optB88-vdW//rev-vdW-DF2 gives CF2C(O)CHC(CF)O* → CC(O)CHC(CF2)O* + F* on θ-CuAl2(101) (Al/Cu-terminated) (remark: not checked against measurements) a reaction energy relative to isolated adsorbed species, without coadsorbate interactions of -2.30 eV. rev-vdW-DF2 gives the reaction SiHCl3* → SiHCl2* + Cl* on Ru/Si-terminated CsCl-type RuSi(110) precovered with 7.2 Cl per nm² (0.97 nm² cell) (remark: not checked against measurements; the layer rearranges into a higher form than its reference, and a lower one may exist; an adsorbed state may be short-lived) a reaction energy relative to isolated adsorbed species, without coadsorbate interactions of 0.28 eV. RPBE//rev-vdW-DF2 predicts that the reaction HCOOH* → HCO* + OH* on Ru(0001) precovered with 5.9 O per nm² (1.02 nm² cell) (remark: not checked against measurements) has a reaction energy relative to isolated adsorbed species, without coadsorbate interactions of 0.49 eV. rev-vdW-DF2 gives Si3H8* scission to SiH3SiHSiH3* + H* on Si-terminated IrSi (011) (axis convention b < a < c) precovered by 8.9 Cl nm⁻² (slab cell with a surface area of 1.57 nm²) (remark: not checked against measurements; the layer rearranges into a higher form than its reference, and a lower one may exist) a reaction energy relative to isolated adsorbed species, without coadsorbate interactions of -0.85 eV. optB88-vdW//rev-vdW-DF2 predicts that the conversion of surface-bound CH3CH2OH to surface-bound CH2CH2OH and one H adatom on Mo(110) with acac preadsorbed at an areal density of 2.3 nm⁻² (1.75 nm² cell, acac: acetylacetonate) (remark: not checked against measurements; the layer has a lower arrangement that the search missed) has a reaction energy relative to isolated adsorbed species, without coadsorbate interactions of 0.03 eV. RPBE//rev-vdW-DF2 gives the reaction of adsorbed cyclo[CH2CH2CHCHCH2CHCHCH] with adsorbed O to adsorbed cyclo[CCH2CH2CHCHCHCH2CH] and OH on Ir(100) (remark: not checked against measurements) a reaction energy relative to isolated adsorbed species, without coadsorbate interactions of -0.14 eV. r2SCAN+rVV10//rev-vdW-DF2 predicts that SiI2CH2CHCH2* dissociation into CH2CHCH2* and SiI2* on the Co/Si-terminated CoSi2(110) surface (remark: not checked against measurements; an adsorbate has partly split) has a reaction energy relative to isolated adsorbed species, without coadsorbate interactions of 0.48 eV. rev-vdW-DF2//r2SCAN+rVV10 gives the etch step *RuF2 + *F → RuF3(g) (the Ru is an adatom, and takes F from the terrace) on RuAl(110) with 4.0 F per nm² on the terrace (1.00 nm² slab cell) (remark: not checked against measurements; its electronic state is in doubt; r2SCAN+rVV10's magnetism here may be an artefact) an energy of reaction to the adsorbed products, desorption energy not included of 0.87 eV and a ΔE_rxn with the product adsorbed in its lowest-energy form found of 0.08 eV. rev-vdW-DF2 gives the reaction AlCl2* → AlCl* + Cl* on Rh(100) (remark: this method puts whole depositions too far uphill) a reaction energy relative to isolated adsorbed species, without coadsorbate interactions of -0.65 eV. rev-vdW-DF2 gives the reaction Al(CH3CH(CH2)CH3)2(CH3O)* → Al(CH3CH(CH2)CH3)2* + CH3O* on Al-terminated D023-ZrAl3(110) (remark: this method puts whole depositions too far uphill) a reaction energy relative to isolated adsorbed species, without coadsorbate interactions of 0.07 eV. r2SCAN+rVV10//rev-vdW-DF2 gives the H-elimination step cyclo[CH(CH3)CH2N(CH3)2SiHO]* → cyclo[CH(CH3)CH2N(CH3)2SiO]* + H* on an Ni(111) slab (remark: not checked against measurements) a reaction energy relative to isolated adsorbed species, without coadsorbate interactions of -0.26 eV. r2SCAN+rVV10 gives the reaction O-GaEt2* + OH → O-GaEt(CH2CH2)* + H2O (hydrogen abstraction by a radical; following O-H* + GaEt3 → O-GaEt2* + C2H6; the grafted Ga is bonded to one O and one OH of the surface) on α-cristobalite SiO2(101) surface with 4.9 single silanol groups/nm² (A_cell = 1.63 nm²) (remark: not checked against measurements) a reaction energy from separated reactants to separated products of -1.00 eV, a reaction energy from isolated reactants to adsorbed products (before desorption) of -1.58 eV and a ΔE_des (gaseous product) of 0.58 eV. optB88-vdW//rev-vdW-DF2 gives the reaction Cu(CF3C(O)CC(CF3)O)(cod)* → Cu(cod)* + CF3C(O)CC(CF3)O* on Cu(111) (cod: 1,5-cyclooctadiene) (remark: this method puts whole depositions too far uphill) a reaction energy relative to isolated adsorbed species, without coadsorbate interactions of 0.04 eV. r2SCAN+rVV10 gives the reaction Cl* + AlMe2* → AlMe2Cl (ligand's removal by a reducing agent's fragment; following AlMe2Cl → AlMe2* + Cl*; the grafted Al is bonded to four W of the surface) on bare W(110) (1.13 nm² cell) (remark: not checked against measurements; the starting surface has a lower form) a net reaction energy to the desorbed, separated products of 2.79 eV, an E_rxn, adsorbed final state, no desorption of 0.45 eV and an energy required to desorb the gaseous product of 2.34 eV. optB88-vdW//rev-vdW-DF2 gives CH2NC* → CH2* + CN* on the Al/Cu-terminated η2-CuAl(001) surface, indexed with b < c < a (remark: not checked against measurements) a reaction energy relative to isolated adsorbed species, without coadsorbate interactions of -0.78 eV. rev-vdW-DF2 predicts that the elementary step Mo(NH3)(PF3)4* → Mo(NH3)(PF3)3* + PF3* on the Mo/N termination of β-Mo2N(001) (remark: this method puts whole depositions too far uphill) has a reaction energy relative to isolated adsorbed species, without coadsorbate interactions of -1.23 eV.